Simulation summary

| crystal | space group | method | result | experiment |
|---|---|---|---|---|
| Hf6RuTe2 | P-62m, No. 189 | DFT-PBE | cell volume per atom 21.2 A^3/atom | - |
| MnTcO4 | P-1, No. 2 | r²SCAN+U | cell volume per atom 11.1 A^3/atom | - |
| Mn2Ni2GeSe | P-4m2, No. 115 | DFT-r2SCAN | magnetic moment 1.35 μ_B/atom | - |
| (N2H4)(Se2Br2)2 | P-1, No. 2 | DFT-r2SCAN | heat of formation -0.12 eV atom⁻¹ | - |
| TiCl3 | C2/m, No. 12 | r²SCAN+rVV10 | mass per unit volume 2.70 g/cm^3; energy relative to the most stable decomposition products -82 meV/atom; cohesive energy E_c 4.20 eV atom⁻¹ | TiCl3 (hexagonal): density 2.64 g/cm³ (298 K); TiCl3 (phase not stated): cohesive energy 3.93 eV per atom (heats of formation) |
| Cu2HgSiS4 | Pmn2_1, No. 31 | DFT-r2SCAN | mass per unit volume 5.23 g/cm^3; energy relative to the most stable decomposition products -4 meV/atom; cohesive energy E_c 3.59 eV atom⁻¹ | density 5.2271 g/cm³ (orthorhombic, X-ray density) |
| LaPt2In | P6_3/mmc, No. 194 | DFT-r2SCAN | mass per unit volume 12.13 g/cm^3; energy relative to the most stable decomposition products 4 meV/atom; cohesive energy E_c 5.45 eV atom⁻¹; DOS at the Fermi level 0.49 per eV per atom | - |
| CuCoO2(OH)2 | Pmc2_1, No. 26 | r²SCAN+rVV10 | mass per unit volume 5.21 g/cm^3; energy relative to the most stable decomposition products 8 meV/atom; cohesive energy E_c 4.20 eV atom⁻¹; DOS at the Fermi level 0.02 per eV per atom | - |